Simulation summary

Cu4Al3 (space group R-3) by HSE06 -> energy of formation -0.21 eV/atom
Ca2Ni (space group Cmcm) by HSE06 (remark: doubtful: it includes the strain energy of another functional's geometry) -> energy of formation -0.03 eV/atom
Zr4TiZn (space group P4/mmm) by PBEsol -> energy of formation -0.06 eV/atom
Mg2Ni10AsP3 (space group C2) by PET-OMat-S (machine-learned potential) -> energy of formation -0.43 eV/atom
HfNb7Al2C6 (space group P3m1) by r2SCAN -> energy of formation -0.72 eV/atom
Y8Si3Ge5O28 (space group P1) by PBEsol -> energy of formation -2.91 eV/atom
La3ZnAl3Si2 (space group P-62m) by r2SCAN -> energy of formation -0.58 eV/atom
CsRbCdPb (space group Ama2) by r2SCAN -> energy of formation -0.28 eV/atom